bare Al(111), Cl atom (bonded to Ta; Cl-Ta 2.43 Å) of intact adsorbed TaCl5, coverage 0.91 per nm² | PBEsol ΔSCF on r²SCAN+rVV10 geometries (remark: not checked against measurements) | core-level Cl 2p3/2 binding-energy shift (relative to Cl bonded to Ta in gaseous TaCl5, a mean over 5 such atoms, after adding the adsorbate-free surface's work function): -3.59 eV
the reaction HCOOH* → HCOO* + H* on Rh(111) precovered with 2.5 Me-amd per nm², 1.57 nm² cell, Me-amd: N,N'-dimethylacetamidinate | r²SCAN+rVV10//rev-vdW-DF2 (remark: not checked against measurements; the slab's lower magnetic state isn't used) | reaction energy (each species adsorbed separately): -0.84 eV
an extra O atom in amorphous W50Si20N30, mean over cells, without zero-point energy | r²SCAN (remark: not checked against measurements; a learned potential made the glass) | solution energy at the most stable site (per atom, from triplet O2 gas): -3.27 eV
In interstitial near the amorphous HfO2/amorphous In3GaZn2O8 interface, 0.5 Å from interface 1 on the a-HfO2 side, q = +3: 5 O neighbours, q = +1: 5 O + 1 Zn neighbours | r²SCAN (remark: one site in one model; one charge is only metastable; includes a wider rearrangement of the stack; the defect moves or rebonds away from this site; not converged with the cell's size; the same calculation in HSE06 missed its lab check) | transition level above valence band of amorphous In3GaZn2O8 (+3/+1): 1.45 eV
NiAl (Pm-3m, no. 221), niobium diffusion via vacancies, substitutional on the Ni site, paired with V_Ni | optB86b-vdW on r²SCAN geometries (remark: the same calculation in r2SCAN missed its lab check; an upper bound) | activation energy of diffusion at a fixed vacancy concentration: 2.35 eV
amorphous HfO2 initially with 6.7 OH per nm², after 6.7 per nm² of the OH were replaced with F, recoil ejection of HfF4 from the surface, outward kick normal to the surface on all of HfF4 including shared ligands, 2 Hf-O and 3 F-Hf bonds to the surface, Hf 1.90 Å below the highest atom, A = 1.19 nm², T = 0 K | r²SCAN molecular dynamics (remark: not checked against measurements; may be off, as the trajectory didn't conserve energy well; a learned potential made the glass; the threshold for a recoil of one of its atoms alone could be quite different) | threshold recoil energy: 11.5 eV | ratio of the threshold recoil energy to the frozen-atom removal energy: 0.89
hexagonal La2O3 (P-3m1, no. 164), Zr_La–F_O pair, charge 0, on the O site with 6 La at 2.73 Å, atom: Zr with 5 O at 2.06 to 2.25 Å, part of the defect | r²SCAN | Bader charge of Zr (ground state): 2.00 e
rutile SnO2 (P42/mnm), Ta on Sn's site next to Zn on Sn's site, charge 0, spin 1/2, about Cs symmetry, nucleus: Sn with 6 O at 2.01 to 2.14 Å, 2.14 Å from the atom with the most spin | DD-PBE0 on HSE06 geometries | net spin on the atom (in its Voronoi cell): -0.006 electrons